crystal & symmetry & case & functional & remark & result \\
\hline
ScTiP2 & I41/amd & on the lattice of ScHfP2 & PBEsol & - & ρ_ab (phonon-limited, 300 K) 45.11 μΩ-cm; c-axis electron-phonon resistivity at 300 K 62.47 μΩ-cm; total EPC strength λ 0.493; electronic mean free path at T = 300 K 3.386 nm \\
GaHf2O & R3m & - & RPA@r2SCAN & - & E_form -1.38 eV atom⁻¹ \\
MgGeP2 & I-42d & - & HSE06 & - & V/N 22.0 Å³ per atom \\
Nb2PtAu & P4/mmm & - & r2SCAN & - & volumetric mass density 14.36 g/cc; average distance from each atom to its closest neighbor 2.826 angstrom; a 3.997 angstrom; lattice constant c 4.183 angstrom; average of the 12 shortest interatomic distances from the Au site 2.871 angstrom \\
Ga4NP2As & Cm & -1.2% biaxial strain in the (001) plane & r2SCAN & without LO-TO splitting & highest optical phonon frequency at Γ 578 1/cm \\
CuGdO2 & P6_3/mmc & at 4.5 GPa & PBEsol & - & a 3.537 angstrom; lattice constant c 11.19 angstrom; volumetric mass density 6.926 g/cc; average distance from each atom to its closest neighbor 1.906 angstrom; shortest Cu–X distance (X in the first shell) 1.780 angstrom; distance from copper to the furthest atom in its first coordination sphere 1.780 angstrom \\
ZnPd3CuHf & R3m & - & PET-OMat-S (machine-learned potential) & - & minimum optical phonon frequency ω_min at the Γ point (imaginary modes negative) -74.16 1/cm \\
Nb3VZn2C2 & P3m1 & - & r2SCAN & doubtful & ρ_ab (phonon-limited, 300 K) 76.23 μΩ-cm; c-axis electron-phonon resistivity at 300 K 90.78 μΩ-cm; total EPC strength λ 0.347; electronic mean free path at T = 300 K 5.246 nm \\
BiZn3Ca3P2H3 & R3 & - & PBEsol+D3 & - & direction-averaged hole mass m_h (harmonic mean) 0.339 m_e \\
Cu2LaSrAs2 & P-3m1 & on the lattice of SrLaPt2As2 & PBEsol & - & density of states N(E) averaged over approximately E_F ± 0.2 eV 0.360 states/eV per atom; direction-averaged Drude plasma frequency 2.483 eV; ħω_p,ab 2.946 eV; Drude plasma frequency for light polarized along c 1.070 eV; orientation-averaged ρλ product 30.44 10⁻¹⁶ Ω m²; bulk resistivity × MFP, basal plane 22.07 10⁻¹⁶ Ω m² \\
Lu4S4TeSe & C2/m & - & r2SCAN+D4+SOC & - & E_form -2.20 eV atom⁻¹ \\
cesium lead tribromide (CsPbBr3) & Cmcm & - & HSE06 & - & computed energy band gap 3.61 eV \\
HgMgLi2N2 & R3m & - & PET-OMat-S (machine-learned potential) & without LO-TO splitting & highest optical phonon frequency at Γ 518 1/cm \\
Ru2BaSiP & I4mm & - & PBEsol & - & room-temperature resistivity 18.8 μΩ-cm \\
GaIn4PSb4 & R3m & - & r2SCAN & - & Θ_D (elastic) 225.5 K \\
β-silver cadmium iodide & I-42m & -2.4% biaxial strain in the (100) plane & r2SCAN & without LO-TO splitting & highest optical phonon frequency at Γ 145 1/cm \\
ZrSrAsPO8 & Cm & - & HSE06 & doubtful: it includes the strain energy of another functional's geometry & alloy formation enthalpy from the C2/m parent compounds SrZrP2O8 and SrZrAs2O8 4.660 meV/atom \\
zirconium germanate (ZrGeO4) & Cmmm & +1.5% biaxial strain in the (001) plane, other dimensions held & r2SCANh & - & computed energy band gap 2.79 eV \\
Y2In2GaN5 & R-3m & -0.75% biaxial strain in the (10-10) plane & GW (G₀W₀@HSE06) & - & computed energy band gap 2.31 eV \\
Ni5Si & Cmmm & - & MACE-MPA-0 (machine-learned potential) & - & E_form -0.28 eV atom⁻¹ \\
MnCu2SiSe4 & I-42m & - & M06-SX & - & net magnetic moment μ 0.62 μ_B/atom \\
BaSrMg4In2Ga2 & Amm2 & - & PET-MAD-S 1.6 (machine-learned potential) & - & E_form -0.39 eV atom⁻¹ \\
TaPb2ScO6 & Amm2 & - & LAK & doubtful: it includes the strain energy of another functional's geometry & E_form -2.69 eV atom⁻¹ \\
Ge9Si5 & R3m & - & r2SCAN & - & computed energy band gap 0.67 eV \\